Simulation summary

Compound, Symmetry, System, Functional, Result, measured
WMoCV, P3m1, -, GGA-PBEsol, formation energy from the elements 0.18 eV/atom, -
Ga3P2Sb, P3m1, lattice fixed to that of Ga3P2As, DFT-LDA, D(E) averaged from about 0.2 eV below to about 0.2 eV above EF 0.045 states/eV per atom, -
BaAg2S2, P-3m1, -, GGA-PBEsol, lowest optical phonon frequency at Γ (imaginary shown as negative) 52.42 cm⁻¹, -
berndtite (SnS2), P-3m1, -1.5% equibiaxial strain in (0001), DFT-LDA, mean atomic volume 21.1 Å3/atom, -
Ta2MoN3, P-6m2, -, GGA-PBEsol, C33 760.1 GPa; C44 170.2 GPa; Poisson's ratio from the Hill-averaged bulk and shear moduli 0.263; longitudinal wave speed cL in a polycrystal 6.935 km s⁻¹; aggregate shear-wave velocity VS 3.932 km s⁻¹; Debye temperature from elastic constants 595.8 K, -
rock-salt SrO, Fm-3m, -, HSE06@PBE, calculated Eg^dir 5.095 eV, "smallest direct gap 5.79 eV (NaCl structure, 2 K, at X)"
ordered Sc0.25Ga0.25Al0.5N, P-42m, +3.6% equibiaxial strain in (001), GGA-PBEsol, calculated Eg^dir 3.051 eV, -
ordered Si0.5Ge0.5, P3m1, -, GFN1-xTB (tight binding), mean atomic volume 23.2 Å3/atom, -
TiSiC2, P-4m2, +2% equibiaxial strain in (110), GGA-PBEsol, longitudinal wave speed cL in a polycrystal 8.395 km s⁻¹; aggregate shear-wave velocity VS 3.832 km s⁻¹; Debye temperature from elastic constants 566.0 K, -
ordered AlSb0.5P0.5, P3m1, -, PET-OMAD-S (machine-learned potential), mean atomic volume 24.5 Å3/atom, -
W3Ni, Pm-3m, -, DFT-LDA, D(E) averaged from about 0.2 eV below to about 0.2 eV above EF 0.746 states/eV per atom; mean Fermi speed 5.679 10⁵ m/s; Voigt–Reuss–Hill shear modulus 92.58 GPa; VRH Young's modulus 252.5 GPa; C11 358.2 GPa; C12 283.5 GPa, -
rock salt MgO, -, -2.4% equibiaxial strain in (111), GW (G0W0 from PBE), calculated bandgap energy 7.54 eV, unstrained MgO (Fm-3m): band gap 8.0 eV (probably optical gap)
Al3AsSb2, P3m1, -3% uniaxial strain along [0001], HSE06@PBE, calculated Eg^dir 0.984 eV, -
Ti2AlN, P63/mmc, +0.5% biaxial strain in the (0001) plane, GGA-PBE, D(E) averaged from about 0.2 eV below to about 0.2 eV above EF 0.479 states/eV per atom; E_strained − E_unstrained 0.562 meV atom⁻¹; avg. in-plane stress (+ = tension) 1.597 GPa, -
MoZrTiN3, I4mm, -, GGA-PBEsol, formation energy from the elements -1.38 eV/atom, -
ordered AlAs0.5Sb0.5, P-4m2, "+2% (001) biaxial strain, out-of-plane dimension fixed", GGA-PBEsol, mean nearest-neighbour distance 2.567 angstrom; shortest Al–neighbor distance in the first coordination shell 2.536 angstrom; longest Al–X distance (X = first-shell neighbor) 2.660 angstrom, -